[PBE0-D3(BJ)] gaseous Pt(PF3)2: q(Pt) of the central atom, IAO = -0.32 e, QTAIM atomic charge q(Pt) at the central atom = -0.29 e